Computed values

Calculations on the reaction O-H* + AlMe2(OiPr) → O-AlMe2* + iPrOH (AlMe2(OiPr) = isopropoxodimethylaluminium) on Cu2O(100) with a bridging OH density of 5.6 nm⁻², as a model of the native oxide on Cu (1.43 nm² supercell) with r²SCAN+rVV10 (remark: this method missed its lab check on barriers; includes a rearrangement of the surface) yield an activation barrier relative to the adsorbed state of 0.60 eV.

With transition-state theory on rev-vdW-DF2//r²SCAN+rVV10, we obtain for MoO2Br2 adsorbed on amorphous Si3N4 with 4.3 NH2 and 4.3 NH per nm² (1.16 nm² cell) (remark: not checked against measurements; one patch of a glass that a learned potential made; the slab has a lower form) a molecular desorption activation energy from the local Arrhenius slope at 250 °C of 1.22 eV, a common logarithm of k_des in s⁻¹ for the molecularly adsorbed species leaving intact at 150 °C of 3.5, a common logarithm of k_des in s⁻¹ for the molecularly adsorbed species leaving intact at 250 °C of 6.3, a common logarithm of k_des in s⁻¹ for the molecularly adsorbed species leaving intact at 350 °C of 8.2 and a common logarithm of k_des in s⁻¹ for the molecularly adsorbed species leaving intact at 450 °C of 9.5.

Calculations on EtSH adsorbed on bare Ru(0001) (coverage 0.99 per nm², intact) with r²SCAN+rVV10 (remark: at best metastable, as a reacted form is lower in r2SCAN+rVV10) yield a total Bader charge summed over the adsorbate atoms, net of nuclear charge of 0.01 e and a work function change upon adsorption of -1.14 eV.

Calculations on Si on Au's site at the intrinsic stacking fault on (111) in Au [Fm-3m] (relative to its site in the bulk) with RPBE on rescaled r²SCAN geometries (VASP) (remark: not checked against measurements; a lower structure may be missing) yield a site energy at 1.2 Å from the fault center (hexagonal stacking) of -0.034 eV and an E_seg (cubic stacking, 3.6 Å from the fault midplane) of -0.017 eV.

With rev-vdW-DF2, we obtain for Al/Co-terminated CoAl(110) bearing a Me-amd adlayer (1.6 nm² cell, Me-amd: N,N'-dimethylacetamidinate) (remark: at best metastable in rev-vdW-DF2; a forced packing, past saturation; the program warned about an electronic state) a work function at an adsorbate density of 5.0 nm⁻² of 2.87 eV and a mean atoms-in-molecules (Bader) net charge per adsorbate at 5.0 per square nanometre of -0.82 e.

Calculations on BH2OC(CF3)(CHC(CF3)(O)) adsorbed on Rh(111) with RPBE//rev-vdW-DF2 (remark: the same calculation in rev-vdW-DF2 missed its lab check; a bond is so stretched that an adsorbate may be little more than its pieces; some starts fell apart, so it may be short-lived) yield an energy of adsorption (negative = exothermic) of -0.15 eV and a ΔE_f (references: BH3(g), H2O(g), CH4(g), HF(g), H2(g)) of 9.89 eV.

Calculations on the band of the Ge-H stretch of GeH bonded to Ge and two Si (one mode per cell) at the reacting site after the step PH3(g) → PH2* + H* (at the two atoms of one dimer (bare Ge and bare Ge)) on bare silicon (001) surface with a 2×1 reconstruction (cell area 2.4 nm²) with r²SCAN+rVV10 (remark: not checked against measurements; this method's intensities are noisy on Si and Ge, and weak ones by twofold or more; the product may have lower forms) yield an IR intensity per cell from the dynamic dipole normal to the surface of 19 km/mol.

Calculations on gaseous CF3CH2CH3 (name: 1,1,1-trifluoropropane) with CCSD(T)//ωB97X-D3(BJ) yield a VIE of 13.20 eV and an adiabatic IE of 11.74 eV.

With transition-state theory on HSE06-D3(BJ)//r²SCAN+rVV10 with a ωB97M-V cluster correction, we obtain for the reaction Cl* + H* → HCl(g) (recombinative desorption) at the two atoms of one dimer (Ge-Cl and Si-H) on Ge(001)-(2×1):H surface, apart from the reacting sites (2.56 nm² surface cell) (remark: r2SCAN+rVV10 missed its lab check on barriers; the products lie above the transition state; the saddle may be that of another motion) a log10 of k in 1/s for the activated step at a temperature of 300 °C of -5.9, a log10 of k in 1/s for the activated step at a temperature of 400 °C of -2.8 and a log10 of k in 1/s for the activated step at a temperature of 500 °C of -0.5.

Calculations on a Ta atom (bonded to 5 N at 2.22 to 2.29 Å; 4.5 Å into the electrode from the electrode's outer plane) in a stack of amorphous HfO2 sandwiched between TaN(001) electrodes with 4.8 additional O atoms/nm² with PBEsol ΔSCF on r²SCAN geometries (remark: atoms' shifts narrowly missed their lab check; one small model of the interface; the stack has a lower, rebuilt form) yield a Ta 4f binding-energy shift from gaseous TaF5 (Fermi-level reference for the solid, vacuum-level reference for the gas) of -11.65 eV, a Ta 4f core-level shift (CLS) with respect to the mean line inside the electrode of -0.26 eV, a Ta 4f core-level shift in the initial-state approximation, referenced to the mean line inside the electrode of -0.33 eV and a total minus initial-state Ta 4f core-level shift, both referenced to the mean line inside the electrode of 0.07 eV.

Calculations on RuCp2 adsorbed on Ge(100)-(2×1), with one H on each dimer atom (non-dissociative adsorption, θ = 0.78 nm⁻²) with r²SCAN+rVV10 yield a total Bader charge summed over the adsorbate atoms, net of nuclear charge of 0.00 e and a vacuum level shift ΔE_vac due to adsorption of -0.27 eV.

Calculations on the gas-phase dissociative electron attachment e⁻ + Cu(OH)(dmap) → Cu(OH) + dmap⁻ (dmap: 1-dimethylamino-2-propoxo) with r²SCAN-D4//ωB97X-D3(BJ) (remark: not checked against measurements) yield a reaction threshold energy from thermochemistry at 0 K of 1.82 eV.